With scalar-relativistic Hartree-Fock, we obtain for the Na–Co pair (neutral atoms, isolated) (lowest state identified, atoms colliding head-on, vs. initial relative kinetic energy) (remark: not checked against measurements) a distance of closest approach (at 3 eV) of 1.949 Å, a distance of closest approach (at 10 eV) of 1.430 Å, a distance of closest approach (at 30 eV) of 1.138 Å, a distance of closest approach (at 100 eV) of 0.864 Å, a distance of closest approach (at 300 eV) of 0.622 Å and a distance of closest approach (at 1000 eV) of 0.4179 Å.

Calculations on bilayer HfS<sub>2</sub> stacked AbC AcB with one layer rotated in plane by 180° (anion sites in capitals, lowest plane first, at a biaxial strain of -2%) with rev-vdW-DF2 (remark: not checked against measurements) yield a valence band maximum relative to the vacuum above of -6.277 eV and a conduction band minimum relative to the vacuum above of -5.436 eV.

With r2SCAN, we obtain for an isolated 3.1 nm thick (100) slab of cubic CoSi<sub>2</sub> in Fm-3m (23-layer slab, Si-terminated on both sides) a density of states at the Fermi level of 0.341 states/(eV atom).

Calculations on the loss of one H atom from adsorbed NH<sub>3</sub> to the Mo(110) surface, leaving NH<sub>2</sub>* and H*, at an oxygen precoverage of 10.7 atoms per nm² (surface cell area 1.12 nm²) with optB88-vdW//rev-vdW-DF2 (remark: the same calculation in rev-vdW-DF2 missed its lab check on clean surfaces' barriers; the layer has a lower arrangement that the search missed; the barrier may be too high, as the path starts above the reactants' lowest state) yield an activation barrier from the adsorbed reactant of 1.27 eV and an energy of the transition state less that on the clean surface, both relative to the gas of 0.18 eV.

With r2SCAN, we obtain for interfacial P at coincident Mo(110)/3C-SiC(111) (Si-terminated) (most stable interstitial site, one solute atom per 0.84 nm², matched at 6:5 surface cells, rotated by 19.5°, SiC strained by 2.3% and 0.2%) (remark: not checked against measurements; an idealized interface, with no sites tried inside the SiC) a segregation energy from a substitutional site in bulk Mo (negative if bound) of -0.58 eV.

Calculations on orthorhombic LuCd<sub>3</sub> in Cmcm (after r2SCAN structural relaxation, unit cell with c < a < b) with r2SCAN yield a product ρλ of resistivity and mean free path (constant mean free path, along a) of 22.1 ×10⁻¹⁶ Ω m², a product ρλ of resistivity and mean free path (constant mean free path, along b) of 16.8 ×10⁻¹⁶ Ω m², a product ρλ of resistivity and mean free path (constant mean free path, along c) of 11.3 ×10⁻¹⁶ Ω m² and a product ρλ of resistivity and mean free path (constant mean free path, from the conductivity's mean over directions) of 15.5 ×10⁻¹⁶ Ω m².

With r2SCAN, we obtain for a Zn atom (bonded to 5 O at 1.99 to 2.17 Å) in amorphous In-Ga-Zn oxide (In:Ga:Zn = 2:1:2) (defect-free, quenched sample 3) (remark: such values missed their lab check; a learned potential made the glass) a quadrupole coupling C_Q of ⁶⁷Zn of -9.9 MHz and a field-gradient asymmetry η of 0.50.

Calculations on interstitial Fe in HfZrO4 in P-1 (an ordered alloy) with r2SCAN yield a Bader charge of the Fe atom (defect charge +4) of 1.77 e, a Bader charge of the Fe atom (defect charge +3) of 1.51 e, a Bader charge of the Fe atom (defect charge 0) of 0.66 e, a Bader charge of the Fe atom (defect charge -1) of 0.31 e and a Bader charge of the Fe atom (defect charge -2) of 0.00 e.

With HSE06-D3(BJ)//r2SCAN+rVV10, we obtain for the etch step (*NH)(*O)2SiF + H2O(g) → (*NH)(*O)SiF(OH) + *OH (H2O breaking the Si-O back bond; NH in place of one of the site's O neighbours) on hydroxylated (101) face of α-cristobalite (SiO<sub>2</sub>) bearing 4.9 Q³ silanols per nm² (1.63 nm² surface cell) (remark: r2SCAN+rVV10 missed its lab check on barriers; a higher saddle may lie on the way) an activation barrier (from the adsorbed state) of 1.85 eV, a transition-state energy (relative to the separated reactants) of 1.20 eV and a reverse barrier of 1.17 eV.

Calculations on (CH<sub>3</sub>)<sub>3</sub>CNH<sub>2</sub>* → (CH<sub>3</sub>)<sub>3</sub>CNH* + H* on the Al-terminated Al<sub>3</sub>Ta(110) surface with harmonic transition-state theory on RPBE//rev-vdW-DF2 yield a log10 of the forward rate constant in s⁻¹ (200 °C) of 1.6, a log10 of the forward rate constant in s⁻¹ (300 °C) of 3.7, a log10 of the forward rate constant in s⁻¹ (400 °C) of 5.1, a log10 of the backward rate constant in s⁻¹ (300 °C, per site at unit coverages) of 2.9 and a log10 of the reaction probability per collision from the gas (300 °C) of -10.4.

With r2SCAN on r2SCAN+rVV10 geometries, we obtain for a Cl atom (in CH3Cl2Si; bonded to Si; one of 2 alike) of reacted SiMeCl3 (split into CH3Cl2Si (on Si) and Cl (on Si)) on bare Si(100), with buckled dimers (p(2×2)) (coverage 0.85 per nm²) (remark: other products may be lower) a Bader charge of Cl (ground state) of -0.75 e, a Bader charge of Cl (with the core hole, counting its charge) of 0.00 e, an adsorbate's gain of Bader electrons with the core hole (which overstates the charge transfer) of 0.40 and a range of the initial-state Cl 2p3/2 shifts over the like atoms (highest less lowest) of 0.05 eV.

Calculations on an ordered monolayer of the alcohol C4H10O (R-OH → RO* + ½ H2, R = butyl) on (111) face of bare copper (packing density 4.55 molecules/nm², 1 per supercell) with optB88-vdW on rev-vdW-DF2 geometries (remark: not checked against measurements; noisy by about 0.05 eV) yield a work function of the uncoated surface of 5.07 eV.